Formula  Symmetry  Case  Theory  Remark  Result
m-ZrO₂  -  N_O defect, at (0.05, 0.76, 0.02) on a 4e lattice site  r2SCAN with HSE06 band edges  further charges may be stable  E(2+/3+) - E_VBM 0.58 eV; E_CBM - E(2+/3+) 4.62 eV; E(+/2+) - E_VBM 1.35 eV; E_CBM - E(+/2+) 3.86 eV; E(-/+) - E_VBM 1.51 eV; E_CBM - E(-/+) 3.69 eV
Ba₂BN₂F  Pnma  Be_B defect  r2SCAN with HSE06 band edges  -  acceptor ionization energy (-/0) 1.01 eV; E_CBM - E(-/0) 2.68 eV
Pr₅Si₂O₈(SeO₃)₃F  P-1  V_O defect, 2i Wyckoff site with reduced coordinates (0.35, 0.69, 0.32)  DD-RSH-CAM  further charges may be stable; 4f levels left out  E(0/2+) - E_VBM 4.51 eV; E_CBM - E(0/2+) 2.67 eV
ordered ZnSiSb₀.₅As₁.₅  C2  C_As defect, site multiplicity 2, Wyckoff letter b, coordinates 0, 0.76, 0.5  DD-RSH-CAM  -  acceptor ionization energy (-/0) 0.02 eV; E_CBM - E(-/0) 1.38 eV
Si-I  -  Al_Si–Pt_Si  HSE06  -  E(0/+) - E_VBM 0.34 eV; donor ionization energy (0/+) 0.80 eV; acceptor ionization energy (-/0) 0.65 eV; E_CBM - E(-/0) 0.49 eV
ZnInGaO₄  Cmcm  Mg_In defect  HSE06  further charges may be stable  acceptor ionization energy (-/0) 0.76 eV; E_CBM - E(-/0) 1.98 eV
wurtzite BeO  P63mc  Li on Be's site next to a vacancy of O  HSE06  -  E(0/+) - E_VBM 4.59 eV; donor ionization energy (0/+) 4.98 eV; acceptor ionization energy (-/0) 4.97 eV; E_CBM - E(-/0) 4.60 eV
m-HfO₂  -  W_Hf–Y_Hf  HSE06  -  E(0/+) - E_VBM 3.05 eV; donor ionization energy (0/+) 2.64 eV; acceptor ionization energy (-/0) 3.71 eV; E_CBM - E(-/0) 1.98 eV; E(2-/-) - E_VBM 5.16 eV; E_CBM - E(2-/-) 0.53 eV
wurtzite AlN  P63mc  Y on Al's site next to interstitial N  HSE06  -  E(2+/3+) - E_VBM 0.21 eV; E_CBM - E(2+/3+) 5.39 eV; E(+/2+) - E_VBM 0.66 eV; E_CBM - E(+/2+) 4.94 eV; E(0/+) - E_VBM 1.83 eV; donor ionization energy (0/+) 3.76 eV
alpha-quartz SiO₂  -  Ga_Si–Cuᵢ  PBE0  the host may rearrange around Ga_Si–Cu_i(-2)  E(2-/0) - E_VBM 7.10 eV
Bi2(SeO3)3  P21/c  Pb on Bi's site, site 4e at 0.33 0.13 0.69  r2SCAN with HSE06 band edges  -  acceptor ionization energy (-/0) 1.11 eV; E_CBM - E(-/0) 3.67 eV
ordered Mg₀.₂Cd₀.₈Te  I-4m2  Al_Mg defect  HSE06  -  E(0/+) - E_VBM 1.84 eV; donor ionization energy (0/+) 0.02 eV